Computed values

hydroxylated (-111) surface of monoclinic HfO2 (2.3 terminal OH/nm², 2.3 bridging OH/nm², 2.3 H2O/nm²), C atom (in C6H19HfN3; bonded to 3 H and N; C-N 1.46 Å; one of 4 alike) of reacted Hf(NMe2)4 (split into C6H19HfN3 (with H from the slab, on Hf and O) and C2H7N (with H from the slab, with no bond to the surface)), coverage 0.76 per nm²
functional: r²SCAN ΔSCF on r²SCAN+rVV10 geometries
remark: not checked against measurements; other products may be lower
core-level C 1s binding-energy shift (relative to C bonded to 3 H and N in gaseous Hf(NMe2)4, a mean over 8 such atoms): -1.00 eV
initial-state part of the C 1s shift (relative to C bonded to 3 H and N in gaseous Hf(NMe2)4, a mean over 8 such atoms): 0.25 eV
final-state (screening) part of the C 1s shift (relative to C bonded to 3 H and N in gaseous Hf(NMe2)4, a mean over 8 such atoms): -1.25 eV

hydroxylated α-cristobalite SiO2(101) (single silanols, 4.9 OH/nm²), band of the symmetric Hf-N stretch of N bonded to two C and Hf (mixed with the rock of CH3 bonded to N; symmetric N-C stretch of CH3 bonded to N; one mode per cell) at the reacting site after the step La-O-H* + Hf(NMe2)4 → La-O-Hf(NMe2)3* + HNMe2 (earlier: LaCp3 binds at O-H and loses Cp as CpH, then H2O replaces the grafted group's Cp with OH, releasing CpH (twice)), 1.6 nm² cell
functional: rev-vdW-DF2
remark: other bonds also changed, which the equation doesn't show; the product may have lower forms
mean length of the stretching bonds: 2.048 Å